single Ru adatom on a coherently strained Ni bilayer on a substrate of Cu(100) | r2SCAN+rVV10 (remark: not checked against measurements; the added element's arrangement is assumed) | hopping diffusion barrier in the easiest direction: 0.826 eV | barrier for exchange with a surface atom: 0.872 eV
Al_1 on Pt(111) | DFT (PBEsol) (remark: the same calculation in r2SCAN+rVV10 missed its lab check on barriers) | hopping diffusion barrier in the easiest direction: 0.243 eV
lone molybdenum adatom on a pseudomorphic Ag monolayer film on W(110) | r2SCAN+rVV10 (remark: not checked against measurements; the clean slab's structure differs between functionals; the added element's arrangement is assumed) | hopping diffusion barrier in the easiest direction: 0.187 eV
lone Ru adatom on the Bi-alloyed Ta(110) surface, with Bi in 25% of top-layer sites | RPBE (remark: not checked against measurements; the adatom is metastable, as it's lower once it enters or rearranges the surface; it may sink or react before it hops; probably depends on the cell's size; the added element's arrangement is assumed) | hopping diffusion barrier in the easiest direction: 1.252 eV | hopping diffusion barrier in the second easiest direction: 1.269 eV | barrier for exchange with a surface atom: 1.404 eV
adsorbed Mo monomer on the p(2×2) buckled-dimer phase of clean Si(100) | rev-vdW-DF2 (remark: the same calculation in r2SCAN+rVV10 missed its lab check on barriers; it lies within the top layers, so is no ordinary adatom; probably depends on the cell's size; assumes that the spin changes freely along the path) | hopping diffusion barrier in the easiest direction: 1.947 eV
lone Cu adatom on the Mn-alloyed Mo(110) surface, with Mn in 25% of top-layer sites | DFT (PBEsol) (remark: not checked against measurements; the added element's arrangement is assumed) | hopping diffusion barrier in the easiest direction: 0.409 eV
a single Ru adatom on one layer of pseudomorphic Au on Ru(0001) | DFT (PBEsol) (remark: not checked against measurements; the added element's arrangement is assumed) | hopping diffusion barrier in the easiest direction: 0.059 eV
single Co adatom on 4H-SiC(0001), with one H on each top Si atom | DFT (PBEsol) (remark: the same calculation in r2SCAN+rVV10 missed its lab check on barriers) | hopping diffusion barrier in the easiest direction: 0.908 eV
N/AlN(10-10) (single adatom, bare surface) | HSE06//r2SCAN+rVV10 (remark: the same calculation in r2SCAN+rVV10 missed its lab check on barriers; assumes that the spin changes freely along the path) | hopping diffusion barrier in the easiest direction: 1.832 eV
a single Ru adatom on Co(0001) with W in a quarter of its top layer | r2SCAN+rVV10 (remark: not checked against measurements; functionals disagree on its spin; the added element's arrangement is assumed) | hopping diffusion barrier in the easiest direction: 0.127 eV
H_1 on Ni(100) | RPBE (remark: the same calculation in r2SCAN+rVV10 missed its lab check on barriers) | hopping diffusion barrier in the easiest direction: 0.069 eV
Cu/β-Mo<sub>2</sub>N(001) (single adatom, clean surface) | rev-vdW-DF2 (remark: the same calculation in r2SCAN+rVV10 missed its lab check on barriers) | hopping diffusion barrier in the easiest direction: 1.003 eV | hopping diffusion barrier in the second easiest direction: 1.058 eV
C_1 on Al(111) | RPBE (remark: the same calculation in r2SCAN+rVV10 missed its lab check on barriers) | hopping diffusion barrier in the easiest direction: 0.551 eV
isolated copper adatom on the (111) surface of iridium subjected to 1.5% tensile biaxial strain | r2SCAN+rVV10 (remark: not checked against measurements; the program warned about an electronic state) | hopping diffusion barrier in the easiest direction: 0.167 eV
Sb_1 on Ag(111) | r2SCAN+rVV10 (remark: this method missed its lab check on barriers) | hopping diffusion barrier in the easiest direction: 0.066 eV
isolated ruthenium adatom on the (111) surface of rhodium subjected to 3% tensile biaxial strain | r2SCAN+rVV10 (remark: not checked against measurements; functionals disagree on its spin; the slab's magnetism may be an artefact) | hopping diffusion barrier in the easiest direction: 0.212 eV